Task: estimate the r²SCAN result for iridium substituting for palladium in In₃Pd₂ (P3̄m1) (on 1 of 12 sublattice sites).
Answer: substitutional energy 0.62 eV

Q: What does vdW-DF3-opt1 give for indium substituting for bismuth in Bi₂O₂Se (I4/mmm) (on 1 of 10 sublattice sites)?
A: The substitutional energy is -0.01 eV.